compound	space group	system	method	remark	formation energy [eV/atom]
Hg$_{3}$Be$_{4}$S$_{3}$Te$_{4}$	R3m, #160	-	DFT-PBEsol	-	-0.27
HfPt$_{2}$NiGe$_{2}$	P$\bar{4}$m2, #115	-	MACE-MPA-0 (machine-learned potential)	-	-0.49
Ni$_{2}$CuAl$_{5}$	Imm2, #44	-	DFT-r2SCAN	-	-0.27
FeNb2TeS5	Cm	-	DFT-r2SCAN	doubtful: it includes the strain energy of another functional's geometry	-0.85
Al$_{2}$W$_{3}$	R$\bar{3}$m, #166	-	DFT-HSE06	doubtful: it includes the strain energy of another functional's geometry	0.02
Ca$_{8}$Pd$_{5}$AuZn$_{2}$	Fmm2, #42	Fmm2 ordering, 17% unlike pairs	DFT-PBEsol	-	-0.58
Ni2Mn	P-3m1	-	RPA@PBEsol	not the ground state; doubtful: it includes the strain energy of another functional's geometry	0.07
Ba$_{2}$Zn$_{7}$In	P$\bar{4}$m2, #115	-	PET-OMat-S (machine-learned potential)	doubtful: it relaxed to a cell whose proportions differ from the given one's by over 8%	-0.21
SrC$_{4}$O$_{4}$	I4$_{1}$/amd, #141	-	DFT-r2SCAN	-	-1.30
Si5C3	P-4m2	-	TPSS	doubtful: it includes the strain energy of another functional's geometry	0.79
Mg$_{6}$Pd$_{8}$PbAs	P2/m, #10	-	PET-OMAD-S (machine-learned potential)	-	-0.60
Mo$_{2}$ZrS$_{4}$Te$_{2}$	P$\bar{3}$m1, #164	-	r2SCAN+rVV10	-	-0.88